Computed values

TPSS run on intermetallic WPt2Ni (space group I4/mmm) finished: density of states within about 0.2 eV of the Fermi energy = 0.705 states/eV per atom, mean Fermi speed = 3.424 10⁵ m/s
PBEsol run on intermetallic Zr2MoAg (space group P4/mmm) finished: density of states within about 0.2 eV of the Fermi energy = 0.844 states/eV per atom, mean Fermi speed = 3.802 10⁵ m/s, modulus of rigidity (Hill average) = 34.64 GPa, polycrystalline Young's modulus (Hill) = 95.64 GPa, elastic stiffness coefficient c11 = 211.1 GPa, elastic stiffness coefficient c12 = 113.5 GPa
LDA run on Ga2AlAsSb2 (space group I-4m2), -3% uniaxial strain along [110], other dimensions held finished: density of states within about 0.2 eV of the Fermi energy = 0.351 states/eV per atom, E_strain = 8.569 meV per atom, uniaxial stress (tension positive) = -4.463 GPa
r2SCAN+SOC run on intermetallic V2MoIr (space group P4/mmm) finished: density of states within about 0.2 eV of the Fermi energy = 1.034 states/eV per atom, mean Fermi speed = 3.097 10⁵ m/s
PBEsol run on intermetallic WZnAl2 (space group I-4m2), -2% equibiaxial strain in (001) finished: density of states within about 0.2 eV of the Fermi energy = 0.142 states/eV per atom, E_strain = 14.27 meV per atom, mean biaxial stress (tension positive) = -8.279 GPa
BEEF-vdW run on intermetallic In2AgZn (space group Pm), in the unit cell of Au2AgZn finished: density of states within about 0.2 eV of the Fermi energy = 0.339 states/eV per atom, mean Fermi speed = 10.91 10⁵ m/s
PBEsol run on intermetallic Sc2CdGa (space group Fm-3m), in the unit cell of Sc2ZnGa finished: density of states within about 0.2 eV of the Fermi energy = 0.789 states/eV per atom, mean Fermi speed = 2.497 10⁵ m/s
optB88-vdW run on NbPtS2Se2 (space group P-3m1) finished: density of states within about 0.2 eV of the Fermi energy = 0.510 states/eV per atom, modulus of rigidity (Hill average) = 23.51 GPa, polycrystalline Young's modulus (Hill) = 59.41 GPa, elastic stiffness coefficient c11 = 130.0 GPa, elastic stiffness coefficient c12 = 38.45 GPa, elastic stiffness coefficient c13 = 19.81 GPa
PBEsol run on intermetallic MgLu3Y2 (space group P4/mmm), in the unit cell of MgLa3Y2 finished: density of states within about 0.2 eV of the Fermi energy = 1.581 states/eV per atom
SCAN run on Sn2Si2CGe3 (space group Amm2), 4 GPa finished: density of states within about 0.2 eV of the Fermi energy = 0.113 states/eV per atom
HSE06 run on RhCuTe4 (space group P2/m) finished: density of states within about 0.2 eV of the Fermi energy = 0.224 states/eV per atom, modulus of rigidity (Hill average) = 27.53 GPa, polycrystalline Young's modulus (Hill) = 66.08 GPa, Poisson's ratio ν_H in the Hill approximation = 0.200, longitudinal acoustic velocity (polycrystalline average) = 3.162 km s⁻¹, transverse elastic wave velocity in the polycrystal = 1.935 km s⁻¹
r2SCAN+SOC run on WTi3Si2Ge2 (space group Pmmm) finished: density of states within about 0.2 eV of the Fermi energy = 0.490 states/eV per atom
PBEsol run on intermetallic ScZrZn2 (space group Fm-3m) finished: density of states within about 0.2 eV of the Fermi energy = 0.926 states/eV per atom, mean Fermi speed = 2.550 10⁵ m/s, modulus of rigidity (Hill average) = 45.91 GPa, polycrystalline Young's modulus (Hill) = 119.4 GPa, elastic stiffness coefficient c11 = 128.2 GPa, elastic stiffness coefficient c12 = 85.40 GPa
rev-vdW-DF2 run on hexagonal Sb2Te (space group P-3m1) finished: density of states within about 0.2 eV of the Fermi energy = 0.067 states/eV per atom
HSE06 run on intermetallic BaAgGa3 (space group I4mm), +0.8% equibiaxial strain in (001) finished: density of states within about 0.2 eV of the Fermi energy = 0.365 states/eV per atom, E_strain = 0.689 meV per atom, mean biaxial stress (tension positive) = 0.450 GPa
rVV10 run on HfTiTe4 (space group P2/m), at 4.5 GPa finished: density of states within about 0.2 eV of the Fermi energy = 0.388 states/eV per atom
r2SCAN run on intermetallic TiNbMo2 (space group Pm) finished: density of states within about 0.2 eV of the Fermi energy = 0.993 states/eV per atom, mean Fermi speed = 4.139 10⁵ m/s, ħω_p (directional average) = 6.273 eV, orientationally averaged ρλ figure of merit = 6.693 10⁻¹⁶ Ω m²
HISS run on titanium zinc indium oxide (Ti4ZnInO2) (space group P-6m2), +1.2% equibiaxial strain in (10-10) finished: density of states within about 0.2 eV of the Fermi energy = 0.455 states/eV per atom, E_strain = 4.054 meV per atom, mean biaxial stress (tension positive) = 3.883 GPa
PBEsol run on intermetallic ErMnNi4 (space group F-43m) finished: density of states within about 0.2 eV of the Fermi energy = 1.502 states/eV per atom, spin polarization near the Fermi level = -74.93 %, largest local spin magnetic moment μ_spin = 3.803 μB
optB88-vdW run on Hf2ZrSeTe5 (space group P3m1), at 8 GPa finished: density of states within about 0.2 eV of the Fermi energy = 0.265 states/eV per atom
r2SCAN run on V2CAl (space group R-3m) finished: density of states within about 0.2 eV of the Fermi energy = 0.870 states/eV per atom, mean Fermi speed = 2.468 10⁵ m/s, ħω_p (directional average) = 3.953 eV, intraband plasma energy for polarisation parallel to the basal plane = 4.016 eV, Drude plasma energy ħω_p along the c axis = 3.822 eV, orientationally averaged ρλ figure of merit = 9.460 10⁻¹⁶ Ω m²
WC run on zirconium indium nitride (Zr6In2N) (space group Fm-3m), in the unit cell of Ti6In2N finished: density of states within about 0.2 eV of the Fermi energy = 0.854 states/eV per atom
vdW-DF-cx run on intermetallic LaTiAu2Ga (space group I-4m2) finished: density of states within about 0.2 eV of the Fermi energy = 0.791 states/eV per atom
WC run on intermetallic Hf2ZrAl (space group P4/mmm) finished: density of states within about 0.2 eV of the Fermi energy = 0.763 states/eV per atom, mean Fermi speed = 2.858 10⁵ m/s
HSE06 run on Y2Sc2Si2N (space group I4/mmm), in the unit cell of Y2Sc2Ge2N finished: density of states within about 0.2 eV of the Fermi energy = 0.590 states/eV per atom
r2SCAN run on intermetallic BaMg2Cu2 (space group I4/mmm) finished: density of states within about 0.2 eV of the Fermi energy = 0.524 states/eV per atom
HSE06 run on strontium gallium nitride (SrGaN) (space group P4/nmm), -3% uniaxial deformation along [100], cell otherwise fixed finished: density of states within about 0.2 eV of the Fermi energy = 0.150 states/eV per atom, E_strain = 6.434 meV per atom, uniaxial stress (tension positive) = -3.787 GPa
r2SCAN+rVV10 run on yttrium indium scandium telluride (YInSc2Te2) (space group P4mm), +1.6% equibiaxial strain in (001) finished: density of states within about 0.2 eV of the Fermi energy = 0.869 states/eV per atom
r2SCAN+rVV10+SOC run on IrB (space group Cmcm) finished: density of states within about 0.2 eV of the Fermi energy = 0.187 states/eV per atom, mean Fermi speed = 5.980 10⁵ m/s
HSE06 run on gold aluminum sulfide (AuAlS2) (space group I4/mcm) finished: density of states within about 0.2 eV of the Fermi energy = 0.064 states/eV per atom
HSE06 run on magnesium palladium hydride (Mg2PdH4) (space group I4/mmm) finished: density of states within about 0.2 eV of the Fermi energy = 0.073 states/eV per atom
optB88-vdW run on intermetallic RuAuZnSn (space group F-43m) finished: density of states within about 0.2 eV of the Fermi energy = 0.796 states/eV per atom, mean Fermi speed = 4.292 10⁵ m/s